compound  space group  system  method  result
BiRh2Zr2Sb  P-4m2, tetragonal  -  optB88-vdW  average volume per atom 21.7 Å³ per atom
KRbNaBiF6  F-43m  -  PBEsol+D3(BJ)-ATM  harmonic average of the effective mass of holes over crystal directions 5.194 m_0
Bi2Co2VTi  P-4m2, tetragonal  -  PET-OMat-S (machine-learned potential)  polycrystalline shear modulus in the Voigt-Reuss-Hill approximation 49.34 GPa; Hill-averaged Young's modulus 130.4 GPa; elastic constant C11 183.9 GPa; elastic constant C12 103.9 GPa; elastic constant C13 75.14 GPa; elastic constant C33 217.8 GPa
ordered Sn0.125Ge0.625Si0.25  Cmm2, orthorhombic  +3% biaxial strain in the (001) plane  GFN1-xTB (tight binding)  average volume per atom 25.2 Å³ per atom